DFT results

Task: estimate the r2SCAN+U+rVV10 result for CuKCsBr4 in P2_1/m.
Answer: mean Bader basin volume (Cs) 38.8 Å³, mean Bader basin volume (K) 21.7 Å³, mean Bader basin volume (Cu) 13.7 Å³ and mean Bader basin volume (Br) 39.4 Å³

Q: What does r²SCAN give for In6Pt4La in I-42m?
A: The field gradient Vzz (La) is 15.0 ×10²¹ V/m², the field gradient's asymmetry (La) is 0.00, the quadrupole coupling size (La) is 74.9 MHz and the highest NQR line (La) is 16.1 MHz.

Q: What does r²SCAN give for TiCr2Li3S6 in C2/m?
A: The nearest neighbours (Cr–S) is 2.42 Å, the nearest neighbours (Ti–S) is 2.48 Å and the nearest neighbours (Li–S) is 2.56 Å.

Q: What does r2SCAN+U give for BaMnP2O7 in P-1?
A: The mean spins with what they induce (Mn) is 5 μB.

Task: estimate the r²SCAN result for TiSrAsF in P4/nmm.
Answer: plasma frequency 1.95 eV, rms Fermi velocity 3.81 ×10⁵ m/s, resistivity times mean free path 52.4 ×10⁻¹⁶ Ω m², lowest plasma frequency 0.14 eV, highest plasma frequency 2.38 eV and resistivity times mean free path along best axis 35.0 ×10⁻¹⁶ Ω m²

Task: estimate the r2SCAN+rVV10 result for Bi3Sn3La2 in Pmmm.
Answer: states at the Fermi level 0.64 per eV per atom

Q: What does r2SCAN+rVV10 give for Ac4Bi2N2S in C2/m?
A: The plasma frequency is 1.17 eV, the rms Fermi velocity is 3.05 ×10⁵ m/s, the resistivity times mean free path is 120 ×10⁻¹⁶ Ω m², the lowest plasma frequency is 0.57 eV, the highest plasma frequency is 1.40 eV and the resistivity times mean free path along best axis is 89.3 ×10⁻¹⁶ Ω m².

Task: estimate the r²SCAN result for theta-CuGa2 in P4/mmm.
Answer: colour CIELAB (L*) 86, colour CIELAB (a*) 0.00, colour CIELAB (b*) -2 and colour CIELAB (C*) 2

Q: What does HSE give for cubic perovskite RbHgF3 in Pm-3m?
A: The calculated least direct gap is 5.16 eV, the calculated band gap with spin-orbit coupling is 2.21 eV and the calculated least direct gap with spin-orbit coupling is 5.13 eV.

Task: estimate the r²SCAN result for FeTiGe in I4/mmm.
Answer: field gradient Vzz (Ti) -1.46 ×10²¹ V/m², field gradient's asymmetry (Ti) 0.00, quadrupole coupling size (Ti) 8.69 MHz, highest NQR line (Ti) 1.86 MHz, field gradient Vzz (Fe) -2.63 ×10²¹ V/m² and field gradient's asymmetry (Fe) 0.47

Task: estimate the r2SCAN+U result for Cr4Bi3YO12 in Pm.
Answer: net magnetic moment 0.00 μB per atom

Task: estimate the r²SCAN result for LaRhS3 in Pnma.
Answer: electron mass (along b) 0.54 m_e, electron mass (along c) 0.83 m_e and electron mass (along a) 1.7 m_e

Q: What does r²SCAN give for Cu2BaO3 in Cmmm?
A: The shear modulus is 45.7 GPa, the Young's modulus is 119 GPa, the Poisson ratio is 0.30, the density is 5.79 g/cm³, the hydrostatic bulk modulus is 85.0 GPa and the universal anisotropy index is 2.4.

Q: What does r2SCAN+rVV10 give for RuTl2BrCl5 in Fmm2?
A: The hole mass (along b) is 3.5 m_e, the hole mass (along c) is 4.2 m_e and the hole mass (along a) is 14 m_e.

Q: What does r²SCAN give for KAg4Hg3F12 in Im-3?
A: The states at Fermi level with spin-orbit coupling is 0.31 per eV per atom.

Task: estimate the r2SCAN+rVV10 result for Sr2Cs3Br4Cl3 in Imm2.
Answer: calculated band gap 5.06 eV

Q: What does r2SCAN+rVV10 give for C4H8Cl2CuN2O4 in C2/c?
A: The mean Bader charge (N) is -0.71 e, the mean Bader charge (H) is 0.42 e, the mean Bader charge (Cu) is 1.18 e, the mean Bader charge (C) is 0.48 e, the mean Bader charge (O) is -0.94 e and the mean Bader charge (Cl) is -0.65 e.

Task: estimate the r2SCAN+rVV10 result for La4GeAsN in Cmcm.
Answer: mean Bader basin volume (La) 24.5 Å³, mean Bader basin volume (Ge) 39.5 Å³, mean Bader basin volume (As) 37.6 Å³ and mean Bader basin volume (N) 14.2 Å³

Task: estimate the r²SCAN result for tetragonal scheelite BiVO4 in I41/a.
Answer: electron mass (in the ab plane) 0.96 m_e and electron mass (along c) 8.2 m_e

Q: What does r²SCAN give for Sc2TaNbGe2 in P-4m2?
A: The volume is 19.0 Å³ per atom.

Q: What does r²SCAN give for Sn3Zr5Ge in P6_3/mcm?
A: The mean Bader charge (Zr) is 1.19 e, the mean Bader charge (Sn) is -1.53 e and the mean Bader charge (Ge) is -1.37 e.

Q: What does r²SCAN give for Zr2GaAl5 in Pbam?
A: The volume is 17.0 Å³ per atom.

Task: estimate the r2SCAN+rVV10 result for Cd2BrCl3 in Pm.
Answer: energy above hull 3 meV/atom, cohesive energy 2.68 eV/atom and density 4.41 g/cm³

Q: What does r²SCAN give for Ir4MgSc in F-43m?
A: The elastic constant (C11) is 299 GPa, the elastic constant (C12) is 186 GPa and the elastic constant (C44) is 112 GPa.